First-principles data

GaAl3AsSb3 (R3m) (+3% uniaxial strain along [1-100], other dimensions held) was studied in PBEsol0, where its computed E_gap equals 1.23 eV.
Within DSH, CdZn2S3 (I-4m2) is found to have a computed smallest direct gap of 3.234 eV.
tetragonal Rb4SSe (P4/mmm, no. 123) was studied in B1WC, where its computed E_gap equals 2.88 eV.
Within PET-OMat-S (machine-learned potential), monoclinic HfTiCN (P2/m, no. 10) (remark: without LO-TO splitting) is found to have a maximum zone-center phonon frequency (no LO-TO splitting) of 683 cm^-1.
Within PET-OMAD-S (machine-learned potential), B6As5N (P31m) is found to have a volume per atom of 12.1 Å³ per atom.
orthorhombic Mg2ZnO3 (Immm, no. 71) was studied in HSE06, where its computed smallest direct gap equals 5.359 eV.
Within r2SCAN, tetragonal Ti4FeS4 (I4/m, no. 87) is found to have a DOS near E_F (about ±0.4 eV) of 0.493 states/eV per atom, a near-E_F spin polarization of 2.26 %, a highest Gamma-point phonon wavenumber of the calculated cell of 369.0 cm^-1, a maximum local spin moment of 2.362 μB and an energy of mixing ΔE_mix (reference states: Ti5S4 and Fe5S4, both in space group I4/m) of -140.3 meV/atom.
Within r2SCAN, Au2HgGeTe4 (I-42m) (+1% uniaxial strain along [100]) is found to have a c-axis length of 12.33 Å, a D_calc of 7.703 g/cm³, an average nearest-neighbour interatomic distance of 2.701 Å, a distance from tellurium to the closest atom in its first coordination shell of 2.657 Å, a maximum distance from Te to its first-shell neighbors of 2.885 Å and a strain averaged over the two transverse directions of -0.420 %.
Within HSE06, trigonal Ba3ZrAl2O9 (P-3m1, no. 164) is found to have a formation energy of -2.73 eV per atom.
AlB2N3 (I-4m2) (+2.25% biaxial strain in the (110) plane) was studied in HSE12, where its computed E_gap equals 4.60 eV.
Within HSE06, rhombohedral PdPt2Sb2 (R-3m, no. 166) is found to have a DOS near E_F (about ±0.2 eV) of 0.322 states/eV per atom.
rhombohedral FrOsF6 (R-3m, no. 166) was studied in r2SCAN+rVV10, where its volume per atom equals 18.7 Å³ per atom.
Experiment gives Al2Se3 (wurtzite, P63mc) a band gap of 3.1 eV (298 K). Within HSE06, rhombohedral Al2Se3 (R-3c, no. 167) is found to have a computed smallest direct gap of 2.330 eV.
trigonal Mo2ZrCN2 (P3m1, no. 156) was studied in PBEsol, where its softest optical mode frequency at q = 0 (negative if unstable) equals 103.2 cm^-1.
monoclinic Sc3S4 (C2/m, no. 12) was studied in SevenNet-l3i5 (machine-learned potential), where its bulk modulus B equals 58 GPa.
Within PBEsol, tetragonal LaZnSi3 (I-4m2, no. 119) is found to have a volume per atom of 18.4 Å³ per atom.
SrCaZr2O6 (Imm2) was studied in HSE06, where its softest optical mode frequency at q = 0 (negative if unstable) equals 32.21 cm^-1.
hexagonal SrHgSn (P63mc, no. 186) (+1% uniaxial strain along [0001]) was studied in PET-MAD-S 1.6 (machine-learned potential), where its softest optical mode frequency at q = 0 (negative if unstable) equals 49.65 cm^-1.
tetragonal HfTaAu (P4/nmm, no. 129) was studied in r2SCAN, where its intrinsic resistivity at 300 K equals 34.8 uOhm cm.
Within r2SCAN+D3(BJ), monoclinic B2Cl3I3 (Pm, no. 6) is found to have a softest optical mode frequency at q = 0 (negative if unstable) of 21.12 cm^-1.
Within HSE06+D3(BJ), monoclinic SrBi2O4 (C2/m, no. 12) is found to have a volume per atom of 17.2 Å³ per atom.
tetragonal Hf2ZrRh (P4/mmm, no. 123) (-0.8% uniaxial strain along [110]) was studied in PBEsol, where its softest optical mode frequency at q = 0 (negative if unstable) equals 82.76 cm^-1.
orthorhombic Sc2AgGa3 (Pmm2, no. 25) (at 8 GPa) was studied in PET-OMat-S (machine-learned potential), where its softest optical mode frequency at q = 0 (negative if unstable) equals 75.51 cm^-1.
tetragonal BaMgO2 (P4/nmm, no. 129) (at 8 GPa) was studied in MACE-MPA-0 (machine-learned potential), where its volume per atom equals 14.5 Å³ per atom.
HfTaB4 (P6/mmm) was studied in PET-OMAD-S (machine-learned potential), where its volume per atom equals 9.3 Å³ per atom.
trigonal Ti4S3Se3Te2 (P3m1, no. 156) was studied in r2SCAN+rVV10 (remark: without LO-TO splitting), where its maximum zone-center phonon frequency (no LO-TO splitting) equals 359 cm^-1.
monoclinic AgAl6 (C2/m, no. 12) was studied in PBEsol, where its computed E_gap equals 0.00 eV.
Within HSE06, tetragonal Pt2GaSi (P4/mmm, no. 123) is found to have a DOS near E_F (about ±0.2 eV) of 0.238 states/eV per atom and a Fermi velocity averaged over the Fermi surface of 10.23 10⁵ m/s.
Within LDA, rhombohedral MgY2Te4 (R-3m, no. 166) is found to have an electron effective mass m* of 0.43 m0.
Within r2SCAN, rhombohedral SrPdH6 (R-3m, no. 166) (-1.5% uniaxial strain along [0001]) is found to have a cell length a of 4.844 Å, a c-axis length of 12.14 Å, a D_calc of 4.040 g/cm³, an average nearest-neighbour interatomic distance of 1.749 Å, a distance from hydrogen to the closest atom in its first coordination shell of 1.617 Å and a maximum distance from H to its first-shell neighbors of 1.617 Å.
Within rev-vdW-DF2, PtSnTe3S (P3m1) (-0.5% uniaxial strain along [11-20]) is found to have a volume per atom of 26.7 Å³ per atom.
Within r2SCAN, tetragonal Al3SbAs2 (I-4m2, no. 119) is found to have a D_calc of 3.907 g/cm³, an average nearest-neighbour interatomic distance of 2.509 Å, a cell length a of 4.137 Å, a c-axis length of 17.51 Å and a ⟨d_NN⟩ (Sb site, 4-fold coordination) of 2.626 Å.